compound & symmetry & case & method & mean radial displacement of the defect's first coordination shell (positive outward) [Å] & greatest distance moved by any host atom [Å] \\
\hline
PtNiSi & #156 & neutral missing Si atom (next to 3 Ni and 4 Pt), periodic cell with 24 atoms & DFT (PBE) & -0.040 & 0.118 \\
CaLaSn & #194 & neutral missing Ca atom, periodic cell with 36 atoms & DFT (PBE) & -0.192 & 0.387 \\
ordered Hf0.5Zr0.5SiO4 & #82 & neutral missing Si atom (site 2 of 2), periodic cell with 60 atoms & DFT (PBE) & 0.189 & 0.200 \\
TaTiSi2 & #65 & neutral missing Si atom, periodic cell with 32 atoms & DFT (PBE) & -0.049 & 0.195 \\
SnGe2 & #187 & neutral Ge on the Sn site (next to 3 Ge and 1 Sn), periodic cell with 36 atoms & DFT (PBE) & -0.131 & 0.137 \\
In4PAs3 & R3m & neutral As vacancy (site 2 of 3), 32-atom cell & DFT (PBE) & -0.162 & 0.476 \\
Bi5SbSeTe8 & #1 & neutral Te on the Bi site (site 4 of 5), periodic cell with 30 atoms & PBE+D3(BJ) & -0.011 & 0.123 \\
Ga2AlAsSb2 & #44 & neutral missing Ga atom (next to 2 As and 2 Sb), periodic cell with 30 atoms & DFT (PBEsol) & -0.288 & 0.486 \\
Si4GeC3 & #215 & neutral C on the Ge site, periodic cell with 32 atoms & DFT (PBEsol) & -0.285 & 0.285 \\
ordered Li3OCl0.5Br0.5 & #123 & neutral Cl on the Br site, periodic cell with 40 atoms & r2SCAN meta-GGA & -0.026 & 0.035 \\
ordered Ta0.5Nb0.5P & #8 & neutral missing P atom (site 4 of 6), periodic cell with 36 atoms & r2SCAN meta-GGA & 0.016 & 0.053 \\
Hg4GaVO8 & F222 & neutral Hg vacancy (site 2 of 2), 28-atom cell & DFT (PBEsol) & 0.405 & 0.465 \\
In2PSb & P3m1 & neutral Sb vacancy (site 2 of 2), 32-atom cell & r2SCAN meta-GGA & -0.266 & 0.558 \\
Hf2Ta3C5 & #12 & neutral missing Ta atom (site 2 of 2), periodic cell with 30 atoms & DFT (PBEsol) & 0.083 & 0.155 \\
GaAl11 & #38 & neutral missing Al atom (site 7 of 8), periodic cell with 36 atoms & DFT (PBEsol) & -0.039 & 0.052 \\
ordered Ge1.5Si1.5N4 & #146 & neutral Ge on the Si site, periodic cell with 28 atoms & DFT (PBEsol) & 0.091 & 0.098 \\
hafnia (HfO2) & #137 & neutral missing Hf atom, periodic cell with 24 atoms & DFT (PBEsol) & 0.065 & 0.269 \\
LiPdGa2 & #225 & neutral Pd on the Ga site, periodic cell with 32 atoms & DFT (PBEsol) & 0.051 & 0.117 \\
niobium phosphide (NbP) & #109 & neutral missing P atom, +1% biaxial strain in the (001) plane, 36-atom supercell & DFT (PBEsol) & 0.014 & 0.056 \\
In3Sb2As & #4 & neutral missing As atom, periodic cell with 24 atoms & DFT (PBE) & -0.033 & 0.691 \\
silicon (Si) & #2 & neutral single vacancy (site 3 of 4), periodic cell with 32 atoms & DFT (PBEsol) & -0.381 & 0.612 \\
YAl2N3 & #164 & neutral missing Y atom, periodic cell with 24 atoms & DFT (PBE) & 0.083 & 0.096 \\
antiperovskite Sc3AlC & #221 & neutral Al on the C site, periodic cell with 40 atoms & DFT (PBE) & 0.178 & 0.178 \\
Ag2In3 & #164 & neutral missing Ag atom, periodic cell with 30 atoms & DFT (PBEsol) & -0.103 & 0.328 \\